Simulation summary

* zinc-blende carborundum, Al_i center, charge +3, no free-carrier scattering, 1e20 defects/cm³: HSE06 (partly with r2SCAN force constants) + T-matrix and Boltzmann transport (remark: the same calculation in r2SCAN missed its lab check on dopants that give free carriers; the defect's scattering is probably a little low; may not be converged in the phonon mesh) lattice thermal conductivity at 200 K 475 W/(m K), lattice thermal conductivity at 400 K 220 W/(m K), lattice thermal conductivity at 600 K 149 W/(m K)